- triclinic C12H16N6NiO2S2 (P-1, triclinic): r²SCAN+rVV10 avg. Bader charge (Ni) 1.36 e, avg. Bader charge (C) 0.45 e, avg. Bader charge (O) -1.23 e, avg. Bader charge (N) -1.34 e, avg. Bader charge (H) 0.21 e, avg. Bader charge (S) 0.13 e
- orthorhombic Ac2B4Ir5 (Fmmm, orthorhombic): DFT-r2SCAN avg. Bader charge (Ac) 1.73 e, avg. Bader charge (Ir) -0.67 e, avg. Bader charge (B) -0.03 e
- tetragonal GaLaSn2 (P4/mmm, tetragonal): DFT-r2SCAN avg. Bader charge (La) 1.32 e, avg. Bader charge (Ga) -0.35 e, avg. Bader charge (Sn) -0.48 e
- tetragonal Ag4AuF (P4/mmm, tetragonal): DFT-r2SCAN avg. Bader charge (Ag) 0.24 e, avg. Bader charge (Au) -0.22 e, avg. Bader charge (F) -0.76 e
- rhombohedral AlAu2Y (R-3m, rhombohedral): DFT-r2SCAN avg. Bader charge (Y) 1.84 e, avg. Bader charge (Au) -1.71 e, avg. Bader charge (Al) 1.58 e
- monoclinic LaNaNbO6Sc (C2/m, monoclinic): DFT-r2SCAN avg. Bader charge (Na) 0.90 e, avg. Bader charge (La) 2.17 e, avg. Bader charge (Sc) 2.11 e, avg. Bader charge (Nb) 2.85 e, avg. Bader charge (O) -1.34 e
- tetragonal La2O2P2PdRh (P-4m2, tetragonal): DFT-r2SCAN avg. Bader charge (La) 2.01 e, avg. Bader charge (Rh) -0.21 e, avg. Bader charge (Pd) -0.20 e, avg. Bader charge (P) -0.46 e, avg. Bader charge (O) -1.35 e
- monoclinic GeO5ScY (C2/c, monoclinic): DFT-r2SCAN avg. Bader charge (Y) 2.29 e, avg. Bader charge (Sc) 2.13 e, avg. Bader charge (Ge) 2.43 e, avg. Bader charge (O) -1.37 e
- Ta2NbMo8 (C2/m): DFT-r2SCAN avg. Bader charge (Ta) 0.47 e, avg. Bader charge (Nb) 0.65 e, avg. Bader charge (Mo) -0.20 e
- hexagonal CrS8V4 (P63/mmc, hexagonal): DFT-r2SCAN avg. Bader charge (Cr) 1.37 e, avg. Bader charge (V) 1.44 e, avg. Bader charge (S) -0.89 e
- rhombohedral LaMg9Sc2 (R-3m, rhombohedral): DFT-r2SCAN avg. Bader charge (La) 1.07 e, avg. Bader charge (Sc) 1.08 e
- orthorhombic ordered LaTe0.2S0.8 (Immm, orthorhombic): r²SCAN+rVV10 avg. Bader charge (La) 1.55 e, avg. Bader charge (Te) -1.45 e, avg. Bader charge (S) -1.58 e
- monoclinic AlNi (C2/m, monoclinic): DFT-r2SCAN avg. Bader charge (Ni) -1.83 e, avg. Bader charge (Al) 1.83 e
- trigonal ordered W0.5Mo0.5Te1.5Se0.5 (P3m1, trigonal): r²SCAN+rVV10 avg. Bader charge (W) 0.71 e, avg. Bader charge (Mo) 0.88 e, avg. Bader charge (Te) -0.34 e, avg. Bader charge (Se) -0.57 e
- Pd4InAl3 (R3): DFT-r2SCAN avg. Bader charge (Pd) -1.43 e, avg. Bader charge (In) 0.56 e, avg. Bader charge (Al) 1.72 e
- monoclinic Al7Ir2Mg3 (C2/c, monoclinic): DFT-r2SCAN avg. Bader charge (Mg) 1.57 e, avg. Bader charge (Ir) -4.90 e, avg. Bader charge (Al) 0.72 e
- Rb2BiNpTe4 (P2/m): r²SCAN+rVV10 avg. Bader charge (Rb) 0.77 e, avg. Bader charge (Bi) 0.91 e, avg. Bader charge (Np) 1.69 e, avg. Bader charge (Te) -1.04 e
- CaPd7Ge2 (I4/mmm): DFT-r2SCAN avg. Bader charge (Ca) 1.34 e, avg. Bader charge (Pd) -0.34 e, avg. Bader charge (Ge) 0.52 e
- Sr3Ir (Cmcm): r²SCAN+rVV10 avg. Bader charge (Sr) 0.91 e, avg. Bader charge (Ir) -2.72 e
- orthorhombic Ge6Ho2Pd (Amm2, orthorhombic): DFT-r2SCAN avg. Bader charge (Ho) 1.59 e, avg. Bader charge (Pd) -0.96 e, avg. Bader charge (Ge) -0.37 e
- tetragonal Co5Ga2V (I4/mmm, tetragonal): DFT-r2SCAN avg. Bader charge (V) 1.05 e, avg. Bader charge (Co) -0.29 e, avg. Bader charge (Ga) 0.20 e
- Y2CuZn16 (R3m): DFT-r2SCAN avg. Bader charge (Y) 1.63 e, avg. Bader charge (Cu) -0.28 e, avg. Bader charge (Zn) -0.19 e
- Zr6MnAg (I4/mmm): DFT-r2SCAN avg. Bader charge (Zr) 0.38 e, avg. Bader charge (Mn) -0.91 e, avg. Bader charge (Ag) -1.38 e
- orthorhombic La3RhSi2 (Pnma, orthorhombic): DFT-r2SCAN avg. Bader charge (La) 1.34 e, avg. Bader charge (Rh) -1.20 e, avg. Bader charge (Si) -1.41 e
- tetragonal Mg3NbPt4 (P4/mmm, tetragonal): DFT-r2SCAN avg. Bader charge (Mg) 1.61 e, avg. Bader charge (Nb) 1.25 e, avg. Bader charge (Pt) -1.52 e
- orthorhombic AlMoSc (Amm2, orthorhombic): DFT-r2SCAN avg. Bader charge (Sc) 1.47 e, avg. Bader charge (Mo) -1.51 e, avg. Bader charge (Al) 0.04 e
- monoclinic Ag7Te5 (C2/m, monoclinic): r²SCAN+rVV10 avg. Bader charge (Ag) 0.19 e, avg. Bader charge (Te) -0.27 e
- HgB2F6 (C2/c): r²SCAN+rVV10 avg. Bader charge (Hg) 0.06 e, avg. Bader charge (B) 2.51 e, avg. Bader charge (F) -0.85 e
- orthorhombic AuN4Zr6 (Cmcm, orthorhombic): DFT-r2SCAN avg. Bader charge (Au) -2.27 e, avg. Bader charge (Zr) 1.69 e, avg. Bader charge (N) -1.97 e
- tetragonal HfRh4Y3 (P4/mmm, tetragonal): DFT-r2SCAN avg. Bader charge (Y) 1.61 e, avg. Bader charge (Hf) 1.68 e, avg. Bader charge (Rh) -1.62 e
- trigonal IrMnO6Zn (P-31c, trigonal): r²SCAN+U avg. Bader charge (Zn) 1.47 e, avg. Bader charge (Mn) 2.01 e, avg. Bader charge (Ir) 2.25 e, avg. Bader charge (O) -0.96 e
- orthorhombic InRhSc (Cmcm, orthorhombic): DFT-r2SCAN avg. Bader charge (Sc) 1.50 e, avg. Bader charge (Rh) -1.15 e, avg. Bader charge (In) -0.35 e